Formula, Space group, Theory, Result
monoclinic Ag₂MnPdF₆, "P2₁/c, #14", r2SCAN+U, maximum local moment m_max 4.15 μB; magnetisation μ0M 0.26 T; energy gain of the FM state over the most stable alternative spin configuration 38 meV per magnetic atom
cubic La₂BeCrO₆, "Fm3̄m, #225", r2SCAN, net spin moment 0.00 μB per atom